Simulation summary

Ti-for-Hf substitution in the Ti3AlC(001)/a-HfO2/Ti3AlC(001) stack, at interface 1, 2.2 Å away from the last atomic plane of the electrode, bonded to 1×Al and 5×O, 7.2×10¹³ cm⁻² | HSE06 (remark: one site in one model; includes a wider rearrangement of the stack; includes a false magnetism of the electrode; only its sign was checked against measurements) | ΔSBH for electrons (positive = increase in effective work function) 0.21 eV
amorphous phase of In-Ga-Zn-O with 2:3:1 cation stoichiometry, O vacancy (charge +1; the missing O was bonded to 2 In and 2 Ga; nearest metals Ga at 1.8 Å, Ga at 2.1 Å, In at 2.2 Å, In at 2.5 Å and Zn at 3.3 Å) | r2SCAN (remark: not checked against measurements; a learned potential made the glass; this form is never the stable one in HSE06) | standard deviation of the complete electron paramagnetic resonance line shape from hyperfine coupling to indium, gallium and hydrogen nuclei 96.2 mT | second-moment width √M_2 of the full In, Ga and H ESR hyperfine envelope omitting the nucleus with the largest share of M_2 32.0 mT | spin-density participation ratio normalised to a cell of about 170 atoms 0.042
2H-MoS2, Sr atom occupying a Mo lattice site (Sr_Mo) | DD-RSH-CAM (remark: a further charge may be stable) | maximum stable charge state 0.00 e
a-MgAl2O4, reaction Al-O + H2O → Al-OH + H-O of one molecule with one Al-O bond, at a representative 1.91 Å Al–O bond, attacked Al coordinated by 6 O, leaving O by 3 Al and 1 Mg at 91°, 95° and 166° to the bond | r2SCAN+rVV10 (remark: not checked against measurements; a learned potential made the glass; other bonds change too; the search is unsure in glasses with a metal) | pre-reactive complex energy relative to the separated reactants (free molecule and empty glass) -0.63 eV
clean Ru(0001) vs. methylated amorphous SiO2 as a proxy for SiOCH, with Si-CH3 and OH densities of 2.8 and 1.4 nm⁻², initial uptake of bis(ethylcyclopentadienyl)ruthenium after the inhibitor benzotriazole (100 Pa; a full layer wherever it stays), precursor pressure at the surface 10 Pa | transition-state theory on r2SCAN+rVV10 (no better than guessing on published processes) (remark: this method missed its lab check on sticking probabilities; first steps on ideal surfaces, not a film's selectivity; one patch of a glass that a learned potential made; the slab may have a lower form; this approach missed its lab check on selectivity; uptake on Ru(0001) may be too high; uptake on SiOCH may be too high) | log10 of the ratio of the uptake rate on Ru(0001) to that on SiOCH at 250 °C 18.6 | log10 of the ratio of the uptake rate on Ru(0001) to that on SiOCH at 350 °C 15.6
zincblende BP (F-43m, cubic), V_P, +1 charge state, 1 × 10²⁰ defects per cm³, excluding phonon scattering by free carriers | r2SCAN + T-matrix and Boltzmann transport (remark: this method missed its lab check on dopants that give free carriers; a lower structure may have been missed; this charge state may not be the stable one) | κ_ph at 300 K for a 20 nm phonon-boundary scattering length 23.5 W m⁻¹ K⁻¹ | κ_ph at 300 K for a 100 nm phonon-boundary scattering length 46.6 W m⁻¹ K⁻¹ | κ_ph at 300 K for a 1000 nm phonon-boundary scattering length 79.7 W m⁻¹ K⁻¹
4H-CSi, Mg atom occupying a C lattice site (Mg_C), 4H structure, C(k) site, charge state 0, Mg off-site as in an interstitial–vacancy complex | HSE06 (remark: from a small supercell, whose images affect the defect strongly) | d(Mg–Si) for the 3rd closest Si neighboring Mg or its starting site 2.27 Å | longitudinal spring constant between magnesium and its 3rd nearest silicon atom among the neighbors of its relaxed and initial positions 11.7 eV/Å² | d(Mg–Si) for the 4th closest Si atom among the neighbours of Mg and of its initial site 2.74 Å | radial force constant for the 4th shortest Mg–Si contact (counting Si atoms neighbouring Mg or its unrelaxed site) 2.6 eV/Å²
gas-phase ion-pair formation e⁻ + HfMe(NMe2)2 → Hf(NMe2)2⁺ + CH3⁻ + e⁻ | B2GP-PLYP-D3(BJ)//ωB97X-D3(BJ) (remark: not checked against measurements) | reaction threshold energy from thermochemistry at 0 K 8.68 eV
gas-phase dissociative ionization e⁻ + TiCp(NH2) → TiCp + NH2⁺ + 2 e⁻ | B2GP-PLYP-D3(BJ)//ωB97X-D3(BJ) (remark: not checked against measurements; a ground state's spin is unsure) | reaction threshold energy from thermochemistry at 0 K 15.33 eV
amorphous HfO2 with 6.7 OH per nm², surface Hf atom (bonded to 7 O; 2.6 Å below the adsorbate-free surface's top heavy atom) beside intact adsorbed Hf(NMe2)4, coverage 0.84 per nm² | r2SCAN ΔSCF on r2SCAN+rVV10 geometries (remark: its lab check passed, but had no case like this; one small patch, and a learned potential made the glass; at best metastable, as a reacted form is lower; a bond of the surface opens; less sure for a transition metal in a compound) | Hf 4f7/2 binding energy shift relative to the substrate peak 0.57 eV | initial-state component of the Hf 4f7/2 binding energy shift with respect to the substrate line 0.44 eV | final-state contribution to the Hf 4f7/2 core-level shift relative to the substrate peak 0.13 eV
gaseous ZrCl3(OCH2CF3), name: trichloro(2,2,2-trifluoroethoxo)zirconium | ωB97M-V//ωB97X-D3(BJ) (remark: not checked against measurements) | VIE 11.68 eV | adiabatic ionisation potential (AIP) for forming the rearranged cation 10.57 eV | electron affinity at the fixed neutral geometry 0.56 eV | adiabatic electron affinity (AEA) 1.37 eV | vertical detachment energy of the anion 2.35 eV
P2 adsorbate on RuAl(100), Al-terminated | rev-vdW-DF2 (remark: this method missed its lab check) | formation energy with PH3(g) and H2(g) as reference states -1.50 eV